Computed values

r2SCAN meta-GGA gives the (111) surface plane of Co$_{5}$Al$_{4}$Si (No. 123) a surface energy of 2.3 J/m2.
r²SCAN+U gives the (10-14) surface plane of CrMoF$_{6}$ (No. 148) a surface energy of 1.3 J/m2.
r2SCAN meta-GGA predicts that the (0001) surface plane of Sc$_{11}$ZrCo$_{7}$B$_{16}$ (No. 191) has a surface energy of 1.9 J/m2.
r2SCAN meta-GGA gives the (0001) surface of Li3In3Bi2 (R-3m) (remark: perhaps lowered by a distortion) a surface energy of 0.4 J/m2.
r²SCAN+rVV10 gives the (0001) surface plane of CuCr$_{2}$S$_{3}$Br (No. 166) a surface energy of 0.8 J/m2.
r2SCAN meta-GGA gives the (110) surface plane of Cu$_{3}$Ti$_{2}$TaO$_{8}$ (No. 10) a surface energy of 0.7 J/m2.
r2SCAN meta-GGA gives the (116) surface plane of chalcopyrite BeSnP$_{2}$ a surface energy of 1.1 J/m2.
r2SCAN meta-GGA predicts that the (221) surface of Cs15Au16 (Pmm2) has a surface energy of 0.2 J/m2.
r2SCAN meta-GGA predicts that the (10-12) surface of Si2O3F2 (P6mm) (remark: may be polar) has a surface energy of 1.1 J/m2.
r2SCAN meta-GGA gives the (201) surface plane of MoMnFe (No. 91) a surface energy of 2.4 J/m2.
r2SCAN meta-GGA predicts that the (110) surface of Ba5Fe8Co2As10 (I4/m) has a surface energy of 1.1 J/m2.
r²SCAN+rVV10 gives the (201) surface plane of CsBaBi (No. 62) a surface energy of 0.4 J/m2.
r2SCAN meta-GGA predicts that the (110) surface plane of HfTiC (No. 123) has a surface energy of 1.7 J/m2.
GGA-PBEsol predicts that the (105) surface plane of Fe$_{4}$CoB$_{3}$ (No. 140) has a surface energy of 3.3 J/m2.
GGA-PBEsol predicts that the (11-20) surface plane of FeNi$_{6}$B$_{3}$ (No. 186) has a surface energy of 2.7 J/m2.
r2SCAN meta-GGA gives the (100) surface of InCrO3 (Pnma) a surface energy of 1.7 J/m2.